DFT results

NiAs-type TiAs / DFT-PBEsol / volume 17.1 Å³ per atom
SnGe3Se3Te (P4/mmm) / DFT-PBEsol / volume 24.0 Å³ per atom
hexagonal BN, (0001) plane strained biaxially by +2.4% / vdW-DF-cx / energy relative to the unstrained cell 32.97 meV/atom / mean in-plane stress, positive in tension 24.22 GPa
cubic CaTaBiO<sub>6</sub> (F-43m, no. 216) / MACE-MPA-0+D3(BJ) (machine-learned potential) (remark: without LO-TO splitting) / highest zone-center phonon frequency 873 cm⁻¹
NbZrSiO6 (P3m1) / MACE-MPA-0 (machine-learned potential) / lowest optical phonon at the zone centre (negative if imaginary) -314.4 cm⁻¹
orthorhombic BiTaO<sub>4</sub> (Cmmm, no. 65) / DFT-PBE / formation energy -2.10 eV per atom
cubic LiLu<sub>2</sub>Pt (Fm-3m, no. 225) / SevenNet-l3i5 (machine-learned potential) / volume 20.4 Å³ per atom
B2 AuZn / DFT-PBEsol / density 14.23 g/cm³ / mean distance to the nearest neighbour 2.709 Å / lattice constant a 3.128 Å / mean distance from the Au site to its 8 nearest neighbours 2.709 Å [experiment: a = 3.152 Å (CsCl type (B2))]
Fe2NiPtB4 (Pm, monoclinic) / MACE-MPA-0 (machine-learned potential) (remark: without LO-TO splitting) / highest zone-center phonon frequency 639 cm⁻¹
orthorhombic CSi<sub>2</sub>O<sub>6</sub> (C222, no. 21) / DFT (LDA) (remark: doubtful: it includes the strain energy of another functional's geometry) / formation energy -2.42 eV per atom
orthorhombic Co<sub>2</sub>PtAl (Pmmm, no. 47), (100) plane strained biaxially by +0.8% / MACE-MPA-0 (machine-learned potential) / energy relative to the unstrained cell 2.085 meV/atom / mean in-plane stress, positive in tension 3.239 GPa
cassiterite (SnO<sub>2</sub>), (001) plane strained biaxially by +1% / PET-MAD-S 1.6 (machine-learned potential) / lowest optical phonon at the zone centre (negative if imaginary) 113.2 cm⁻¹
cubic Sr<sub>3</sub>AsSb (Pm-3m, no. 221) / DFT-PBEsol / volume 38.3 Å³ per atom
monoclinic Ta<sub>8</sub>Nb<sub>2</sub>Si<sub>5</sub> (C2/m, no. 12) / DFT-PBE (remark: doubtful: it includes the strain energy of another functional's geometry) / formation energy -0.01 eV per atom
wurtzite SiGe (P63mc) / DFT (LDA) / elastic constant C13 32.13 GPa / elastic constant C33 198.8 GPa / elastic constant C44 46.03 GPa / Poisson's ratio (Hill average) 0.223 / Vickers hardness (empirical estimate) 8.822 GPa / longitudinal speed of sound in a polycrystal 6.400 km/s
BaMgFeH6 (F-43m) / PBE0 / calculated smallest direct gap 4.180 eV